Computed values

crystal  symmetry  method  result
VNi4Cu3  I4/mmm  r2SCAN meta-GGA  mean Bader basin volume (V) 9.1 Å³; mean Bader basin volume (Ni) 11.5 Å³; mean Bader basin volume (Cu) 11.1 Å³
Ca2ZrMoO6  P-1  HSE06 hybrid DFT  sizes of the largest moments within atomic spheres (Mo) 1.06 μB